At the r2SCAN level, Na_i at the core of the mixed threading dislocation with b = 1/3⟨11-23⟩ in zinc(II) oxide in P6_3mc (b = 1/3⟨11-23⟩, line direction [0001], slip plane (1-100), lowest-energy core found, one defect every 10.4 Å along the line) shows a Na nearest-neighbour distance at the dislocation core (q = +1) of 2.20 Å, a Löwdin charge on Na at the dislocation core in charge state +1 of 0.66 e, a separation between the most favourable binding site and the centre of the dislocation core in charge state +1 of 3.2 Å and an excess Voronoi volume of its most stable site in the clean dislocation core, for charge state +1 of 2.6 %.